Computed values

At the DD-PBE0 on HSE06 geometries level, Be on C's site next to interstitial H in C (Fd-3m) (charge 0, spin 1/2, about Cs symmetry, nucleus: C with 4 C at 1.53 to 1.56 Å, 2.41 Å from the atom with the most spin) (remark: probably depends on the cell's size) shows an isotropic HFCC for ¹³C of 13.4 MHz, a ¹³C anisotropic hyperfine parameter b (A∥ = a + 2b) of 4.92 MHz and a Voronoi spin population of the atom of 0.034 electrons.
According to DD-PBE0 on HSE06 geometries, a Ga_Si-S_C pair in 4H-silicon carbide (4H polytype, charge 0, spin 1/2, on the hexagonal site of C and the hexagonal site of Si, about C1 symmetry, nucleus: C with 4 Si at 1.87 to 1.90 Å, 4.52 Å from the atom with the most spin) (remark: may not be the lowest state of this charge; the cell is far too small for this state; sensitive to the k-mesh; rough, as it's sensitive to the k-mesh) has an isotropic HFCC for ¹³C of 35.2 MHz and a ¹³C anisotropic hyperfine parameter b (A∥ = a + 2b) of 0.59 MHz.